DFT results

Within r2SCAN on r2SCAN+rVV10 geometries, a surface Rh atom (bonded to 9 Rh, and to C and Al of the adsorbate; 0.2 Å above the adsorbate-free surface's top heavy atom) beside intact adsorbed AlMe2Cl on clean (111) surface of rhodium (at a coverage of 1.01/nm²) (remark: partly dissociated, with a bond stretched by over 18%; at best metastable, as a reacted form is lower) is found to have a Bader charge of Rh (ground state) of -0.24 e and a Bader charge of Rh (with the core hole, counting its charge) of -0.30 e.